r²SCAN+rVV10 run on HF/Ge(100) at a coverage of 0.8 HF per nm², starting from the clean p(2×2) buckled-dimer surface, surface unit cell of 1.28 nm² (remark: this method missed its lab check on level shifts) finished: highest occupied level of the slab (relative to vacuum) = -5.28 eV, lowest unoccupied level of the slab (relative to vacuum) = -4.77 eV
r²SCAN+rVV10 run on bare (11-20) face of AlN, neutral C atom on N's site, 1.07 nm² surface cell (remark: its k-points omit Γ, so the gap may be too wide) finished: highest occupied level of the slab (with C in the fifth atomic layer, relative to vacuum) = -5.84 eV, lowest unoccupied level of the slab (with C in the fifth atomic layer, relative to vacuum) = -4.85 eV
HSE06//r²SCAN+rVV10 run on O-adsorbed diamond(100) (θ = 23.7 O/nm², clean starting surface: 2×1, symmetric dimers), surface unit cell of 1.01 nm² (remark: a rebuilt layer, which a real surface needn't reach; r2SCAN+rVV10 missed its lab check on level shifts; r2SCAN+rVV10's magnetism here may be an artefact) finished: highest occupied level of the slab (relative to vacuum) = -10.12 eV, lowest unoccupied level of the slab (relative to vacuum) = -6.73 eV
r²SCAN+rVV10 run on Si₀.₅Ge₀.₅(100)-2×1 with one H saturating the dangling bond of each dimer atom, etch step (*Ge)2(*GeH)Si(OH) + H2O(g) → (*Ge)(*GeH)Si(OH)2 + *GeH (H2O breaking the Si-Ge back bond), at the Si atom initially bonded to one O (1.66 Å) and three Ge (2.39, 2.39, 2.46 Å), 2.39 Å bond cleaved, 1.22 nm² surface cell (remark: its k-points omit Γ, so the gap may be too wide; one random arrangement of the alloy) finished: highest occupied level of the slab (before the step, relative to vacuum) = -4.91 eV, lowest unoccupied level of the slab (before the step, relative to vacuum) = -3.27 eV